Simulation summary

With r2SCAN+rVV10 on r2SCAN geometries, we obtain for an additional lithium atom in the amorphous GeS2 matrix (Fermi level at mid-gap) (remark: not checked against measurements; a learned potential made the glass; the cell was lower at charge 0, which isn't counted; the guest binds to a flaw of the glass in some cells) a ground-state charge state of 1 e. With HSE06 on r2SCAN geometries, we obtain for P_Sb at the Ga core of the 90° Shockley partial dislocation in GaSb (F-43m, #216) (Burgers vector 1/6⟨112⟩, line along ⟨110⟩, glide plane (111), core structure: glide set, with the double-period reconstruction, one defect per 17.3 Å of line) (remark: not checked against measurements; an electronic state is unsure) a ground-state charge of the core-segregated defect with EF at the middle of the band gap of 0.00 e and a most stable charge state in the bulk with the Fermi level at mid-gap of 0.00 e. Calculations on substitutional Au on the Si site at a perfect screw dislocation in Si (Fd-3m, #227) (Burgers vector 1/2⟨110⟩, line along ⟨110⟩, core structure: glide set, reconstructed with a double period, one defect per 15.4 Å of line) with HSE06 on r2SCAN geometries (remark: not checked against measurements) yield a ground-state charge of the core-segregated defect with EF at the middle of the band gap of 0.00 e, a most stable charge state in the bulk with the Fermi level at mid-gap of 0.00 e, a (+1/0) transition level above the bulk valence band maximum for the defect at the dislocation core of 0.38 eV, a (0/-1) transition level above the bulk valence band maximum for the defect at the dislocation core of 0.64 eV, a +1/0 charge-state transition energy in the bulk crystal, away from the dislocation, referenced to the bulk valence band edge of 0.26 eV and a 0/-1 charge-state transition energy in the bulk crystal, away from the dislocation, referenced to the bulk valence band edge of 0.67 eV. Calculations on F_i at the 90° C-core Shockley partial in the basal plane of SiC (P63mc, #186) (4H polytype, Burgers vector 1/3⟨1-100⟩, line along ⟨11-20⟩, glide plane (0001), core structure: glide set, with the double-period reconstruction, one defect per 12.3 Å of line) with HSE06 on r2SCAN geometries (remark: not checked against measurements) yield a ground-state charge of the core-segregated defect with EF at the middle of the band gap of 0.00 e, a most stable charge state in the bulk with the Fermi level at mid-gap of -1 e, a (+1/0) transition level above the bulk valence band maximum for the defect at the dislocation core of 1.06 eV, a (0/-1) transition level above the bulk valence band maximum for the defect at the dislocation core of 1.92 eV and a +1/-1 charge-state transition energy in the bulk crystal, away from the dislocation, referenced to the bulk valence band edge of 0.96 eV. Calculations on In on Al's site at the Al core of the 90° Shockley partial in AlAs (F-43m) (Burgers vector 1/6⟨112⟩, line along ⟨110⟩, glide plane (111), core structure: glide set, with the double-period reconstruction, one defect per 16.1 Å of line) with HSE06 on r2SCAN geometries (remark: not checked against measurements) yield a ground-state charge of the core-segregated defect with EF at the middle of the band gap of 0.00 e and a most stable charge state in the bulk with the Fermi level at mid-gap of 0.00 e. With DD-PBE0 on r2SCAN geometries, we obtain for an interstitial Ti atom in a-SiOₓ (x = 1.5) (Fermi level at mid-gap) (remark: not checked against measurements; the glass is a bond-switching model; charge or spin leaves the guest in some cells) a ground-state charge state of 1 e. With r2SCAN+rVV10 on r2SCAN geometries, we obtain for an additional antimony atom in the amorphous AlN matrix (Fermi level at mid-gap) (remark: not checked against measurements; a learned potential made the glass) a ground-state charge state of 1 e. With HSE06 on r2SCAN geometries, we obtain for Zn-site Hg at an a-type TED in ZnO (P63mc, #186) (Burgers vector 1/3⟨11-20⟩, line along [0001], glide plane (1-100), core structure: 8 ring, one defect per 10.4 Å of line) (remark: not checked against measurements) a ground-state charge of the core-segregated defect with EF at the middle of the band gap of 0.00 e and a most stable charge state in the bulk with the Fermi level at mid-gap of 0.00 e. Calculations on an extra V atom in amorphous Si3N4 (Fermi level at mid-gap) with HSE06 on r2SCAN geometries (remark: not checked against measurements; a learned potential made the glass; no lower charge was tried; the guest binds to a flaw of the glass in some cells) yield a ground-state charge state of 0.00 e. Calculations on an additional molybdenum atom in the amorphous MgAl2O4 matrix (Fermi level at mid-gap) with PBEsol on r2SCAN geometries (remark: not checked against measurements; a learned potential made the glass; a higher charge may be more stable) yield a ground-state charge state of 3 e. With HSE06 on r2SCAN geometries, we obtain for an additional titanium atom in the amorphous SiO2 matrix (Fermi level at mid-gap) (remark: not checked against measurements; a learned potential made the glass) a ground-state charge state of 1 e. With r2SCAN+rVV10 on r2SCAN geometries, we obtain for iron interstitial in methylated silica glass (SiCOH) with two methyls per three silicon atoms (Fermi level at mid-gap) (remark: not checked against measurements; the glass is a bond-switching model; a higher charge may be more stable) a ground-state charge state of 1 e. With HSE06 on r2SCAN geometries, we obtain for the Ga vacancy at the As core of the sessile vacancy-type Frank partial in GaAs (F-43m, #216) (Burgers vector 1/3⟨111⟩, line along ⟨110⟩, fault plane (111), lowest core structure found, one defect per 16.0 Å of line) (remark: not checked against measurements) a ground-state charge of the core-segregated defect with EF at the middle of the band gap of -1 e, a most stable charge state in the bulk with the Fermi level at mid-gap of -2 e, a +3/+1 charge-state transition energy in the bulk crystal, away from the dislocation, referenced to the bulk valence band edge of 0.19 eV, a +1/-2 charge-state transition energy in the bulk crystal, away from the dislocation, referenced to the bulk valence band edge of 0.51 eV and a -2/-3 charge-state transition energy in the bulk crystal, away from the dislocation, referenced to the bulk valence band edge of 0.71 eV. Calculations on Li_i at the P core of the full 60° dislocation in GaP (F-43m, #216) (Burgers vector 1/2⟨110⟩, line along ⟨110⟩, glide plane (111), core structure: glide set, with a 5/7 ring and a single period, one defect per 15.4 Å of line) with HSE06 on r2SCAN geometries (remark: not checked against measurements) yield a ground-state charge of the core-segregated defect with EF at the middle of the band gap of 1 e and a most stable charge state in the bulk with the Fermi level at mid-gap of 1 e. With r²SCAN, we obtain for an additional lanthanum atom in the amorphous Al3O3N matrix (Fermi level at mid-gap) (remark: not checked against measurements; a learned potential made the glass) a ground-state charge state of 3 e. Calculations on Ir interstitial in amorphous SiBCN with an H content of 8% (Fermi level at mid-gap) with DD-PBE0 on r2SCAN geometries (remark: not checked against measurements; the glass is a bond-switching model; no lower charge was tried; the guest binds to a flaw of the glass in some cells) yield a ground-state charge state of -1 e. Calculations on an additional germanium atom in the amorphous Ta2O5 matrix (Fermi level at mid-gap) with r2SCAN+rVV10 on r2SCAN geometries (remark: not checked against measurements; a learned potential made the glass) yield a ground-state charge state of 4 e. With DD-PBE0 on r2SCAN geometries, we obtain for an extra Ge atom in hydrogenated amorphous silicon carbide (SiC:H) with 42% H (Fermi level at mid-gap) (remark: not checked against measurements; the glass is a bond-switching model; no lower charge was tried) a ground-state charge state of 0.00 e.